Hf4InC2Sb in P-6m2 / HSEsol / electronic density of states near the Fermi level (within about 0.2 eV): 0.295 states/eV per atom
BaInGa2Ge in C2 / r2SCAN / electronic density of states near the Fermi level (within about 0.2 eV): 0.238 states/eV per atom
Pd5SnSe2 in I4/mmm, sheet, layer count 2 / HSE06+D3(BJ) / electronic density of states near the Fermi level (within about 0.2 eV): 0.361 states/eV per atom
Y3Pd2Zn (10-10) surface in P-3m1, t_film = 8.5 Å / PBEsol / electronic density of states near the Fermi level (within about 0.2 eV): 0.674 states/eV per atom
Al2C (11-20) surface in P-3m1, t_film = 7.7 Å / HSE06 / electronic density of states near the Fermi level (within about 0.2 eV): 0.155 states/eV per atom
Ge2SbTe4 (110) surface in C2/m, t_film = 3.9 Å / r2SCAN / electronic density of states near the Fermi level (within about 0.2 eV): 0.478 states/eV per atom
Pd2InGa (110) surface in P4/mmm, t_film = 10.9 Å / PBEsol / electronic density of states near the Fermi level (within about 0.2 eV): 0.359 states/eV per atom
Ca3Pd4Sn2 in C2/m / vdW-DF2 (remark: doubtful) / electronic density of states near the Fermi level (within about 0.2 eV): 0.460 states/eV per atom
Au3Sn4, (100) film, about 8 Å thick (on the ordered crystal's own axes) / r2SCAN / electronic density of states near the Fermi level (within about 0.2 eV): 0.483 states/eV per atom
PdZn3 (100) surface in I4/mmm, t_film = 9.2 Å / r2SCAN-L / electronic density of states near the Fermi level (within about 0.2 eV): 0.317 states/eV per atom
LaPtPdIn, (10-10) film, thickness ≈ 8 Å, Lu substituted for the outermost La / rev-vdW-DF2 / electronic density of states near the Fermi level (within about 0.2 eV): 0.588 states/eV per atom
Zr4TaC4 (100) surface in I4/m, t_film = 14.5 Å / vdW-DF3-opt2 / electronic density of states near the Fermi level (within about 0.2 eV): 0.490 states/eV per atom
Ti5Ge (010) surface in Cmmm, t_film = 12.7 Å / PBEsol / electronic density of states near the Fermi level (within about 0.2 eV): 1.610 states/eV per atom
PtIn5 (110) surface in I4/mcm, t_film = 10.5 Å / HSE06 / electronic density of states near the Fermi level (within about 0.2 eV): 0.393 states/eV per atom
Ru4Co, (0001) film, about 11 Å thick ({111} on the underlying cubic axes), with Ir for the outermost Ru / PBEsol / electronic density of states near the Fermi level (within about 0.2 eV): 1.329 states/eV per atom / spin polarization near the Fermi level: 2.35 % / max. atomic spin moment m_s: 1.418 μ_B
NbMoS2Se2 in C2/m, sheet, 1 layer / LDA (VWN) / electronic density of states near the Fermi level (within about 0.2 eV): 0.582 states/eV per atom
Ti6CoS2 (10-10) surface in P-62m, t_film = 11.6 Å / vdW-DF-cx / electronic density of states near the Fermi level (within about 0.2 eV): 0.863 states/eV per atom / spin polarization near the Fermi level: 2.37 % / max. atomic spin moment m_s: 0.748 μ_B
HfTi2Si2 (100) surface in P4/mbm, t_film = 3.4 Å / HSE06 / electronic density of states near the Fermi level (within about 0.2 eV): 0.899 states/eV per atom
PdNi5 (10-10) surface in P-62m, t_film = 15.1 Å / HSE06 / electronic density of states near the Fermi level (within about 0.2 eV): 0.245 states/eV per atom / spin polarization near the Fermi level: -0.98 % / max. atomic spin moment m_s: 1.033 μ_B
Au3CuIn2Sn6 (10-10) surface in P-3m1, t_film = 3.8 Å / rev-vdW-DF2 / electronic density of states near the Fermi level (within about 0.2 eV): 0.624 states/eV per atom
Pt4Au5 in I4/mmm, (110) surface, 6.0 Å film / r2SCAN+D3(BJ)-ATM+SOC / electronic density of states near the Fermi level (within about 0.2 eV): 0.908 states/eV per atom
CdSnSeTe in R3m, sheet, 4 layers / r2SCAN+D3(BJ) / electronic density of states near the Fermi level (within about 0.2 eV): 0.112 states/eV per atom
NiCuAl (010) surface in Cmcm, t_film = 5.9 Å / HSEsol (remark: doubtful) / electronic density of states near the Fermi level (within about 0.2 eV): 0.330 states/eV per atom
Ta2NbAsP2 in Amm2 / vdW-DF2 / electronic density of states near the Fermi level (within about 0.2 eV): 0.178 states/eV per atom